Formula  Space group  System  Theory  Result
MoHfGaAlO8  Cm  biaxially strained by -2.4% in the (010) plane  r2SCAN  longest center-to-vertex distance in the Mo coordination polyhedron 2.108 Å; strain perpendicular to the (010) plane 1.597 %
CdCu2O3  P3m1  -0.8% biaxial strain in the (0001) plane  PBEsol  DOS near EF (about ±0.4 eV) 0.777 states/eV per atom; spin polarisation in the vicinity of the Fermi level -6.52 %; largest single-site spin moment (m_max) 0.143 Bohr magnetons; E_strain 0.994 meV/atom; avg. in-plane stress (+ = tension) -1.330 GPa